Simulation summary

Crystal & Symmetry & Theory & Remark & Total magnetic moment per atom [μ_B/atom] \\
\hline
TlAgI2 & I4/mcm & r2SCAN+rVV10 & - & 0.0 \\
Pt₃Hf₂SnS₁₂ & C2/m, monoclinic & r2SCAN+rVV10 & - & 0.0 \\
Mg₄MnO₅ & I4/m, tetragonal & r2SCAN+U & - & 0.0 \\
CdZn₂TeBr₄ & I4̄m2, tetragonal & r2SCAN & - & 0.0 \\
Y₃Ga₂Ge₂ & Immm, orthorhombic & r2SCAN & - & 0.0 \\
Ni₆SiO₈ & Fm3̄m, cubic & r2SCAN & - & 0.0 \\
Sr2Pd3O8 & R-3m & HSE06 & - & 0.0 \\
TmTh₂Pt₂AgSn₃ & P3m1, trigonal & HSEsol & 4f moments left out & 0.0 \\
CuZn & P6̄m2, hexagonal & r2SCAN+rVV10 & - & 0.0 \\
ordered Ge₀.₇₅Si₀.₂₅ & P3m1, trigonal & HSE06 & - & 0.0 \\
Zn₂InPN₄ & Pmn2₁, orthorhombic & HSE06 & - & 0.0 \\
Ba2WO5 & Pnma & r2SCAN & - & 0.0 \\